Formula  Space group  Functional  Electron effective mass [m_e]
Ba(PF6)2  P-4m2  r²SCAN+rVV10  0.65
C13H7Cl3O2  P-1  r²SCAN+rVV10  9.80